Calculated properties

Pd2Au3Sn2 (C2/m, #12), (010)-oriented surface, 3.5 Å film by DFT (PBEsol) (remark: doubtful) -> density of states within about 0.2 eV of the Fermi level 0.454 states/eV per atom
HfTi5Ga6 (Immm, #71), (001)-oriented surface, 17.9 Å film by HSE06 hybrid DFT -> density of states within about 0.2 eV of the Fermi level 0.550 states/eV per atom
MgY2 (Cmcm, #63), (001)-oriented surface, 10.8 Å film by SG4 -> density of states within about 0.2 eV of the Fermi level 1.517 states/eV per atom
LaY4Al2 (R-3m, #166), (10-11)-oriented surface, 13.5 Å film by HSE06 hybrid DFT -> density of states within about 0.2 eV of the Fermi level 0.963 states/eV per atom
Pt2Pd (I4/mmm), (110) surface, 7.8 Å film by DFT (PBEsol) -> density of states within about 0.2 eV of the Fermi level 1.796 states/eV per atom
Zr2CoNi (P21/m), (010) surface, 6.0 Å film by DFT-LDA -> density of states within about 0.2 eV of the Fermi level 0.831 states/eV per atom
Ti2TaNb3 (P-1), (010) surface, 16.0 Å film by SOGGA -> density of states within about 0.2 eV of the Fermi level 1.464 states/eV per atom
NiSi (P4/mmm, #123), (110)-oriented surface, 9.2 Å film by DFT-LDA -> density of states within about 0.2 eV of the Fermi level 0.518 states/eV per atom
YGa3 (Pm-3m, #221), (111)-oriented surface, 12.2 Å film by WC -> density of states within about 0.2 eV of the Fermi level 0.360 states/eV per atom
VNiSi (Pnma, #62), (100)-oriented surface, 11.8 Å film by r2SCAN meta-GGA (remark: doubtful: the cells may be in different spin or electronic states, so their differences needn't come from the stated change) -> density of states within about 0.2 eV of the Fermi level 0.962 states/eV per atom
Hf2CuGa (Fm-3m, #225), (110)-oriented surface, 9.2 Å film by HSE06 hybrid DFT -> density of states within about 0.2 eV of the Fermi level 0.620 states/eV per atom
GdNiAl (P-62m, #189), (10-10)-oriented surface, 11.8 Å film by DFT (PBEsol) -> density of states within about 0.2 eV of the Fermi level 0.884 states/eV per atom, spin polarisation near the Fermi level 2.64 %, largest spin moment on one atom 7.025 μB
RhCo3Ni2 (P3m1, #156) by PBEsol+SOC -> density of states within about 0.2 eV of the Fermi level 1.270 states/eV per atom, largest spin moment on one atom 1.700 μB, largest orbital moment on one atom, in size 0.080 μB
CaMg4Pd2 (P42/mnm), (001) surface, 4.4 Å film by HSE06 hybrid DFT (remark: doubtful) -> density of states within about 0.2 eV of the Fermi level 0.369 states/eV per atom
Ti3Ru2Pt (P4/mmm, #123), (101)-oriented surface, 5.9 Å film by r2SCAN meta-GGA -> density of states within about 0.2 eV of the Fermi level 0.746 states/eV per atom
NbNi8, (100) film, about 11 Å thick ({110} on the underlying cubic axes), with Pd for the outermost Ni by DFT (PBEsol) -> density of states within about 0.2 eV of the Fermi level 1.240 states/eV per atom, spin polarisation near the Fermi level -34.68 %, largest spin moment on one atom 0.297 μB